intermediate in the gas-phase ligand metathesis CuI + TiCl4 → CuCl + TiCl3I, on the singlet surface, new bonds made with the old ones still present
functional: ωB97X-D3(BJ)
Cu-I distance (bond that the reaction breaks): 2.41 Å
Cu-I Mayer bond order (bond that the reaction breaks): 0.70
Ti-Cl distance (bond that the reaction breaks): 2.58 Å
Ti-Cl Mayer bond order (bond that the reaction breaks): 0.54
Cu-Cl distance (bond that the reaction forms): 2.14 Å
Cu-Cl Mayer bond order (bond that the reaction forms): 0.67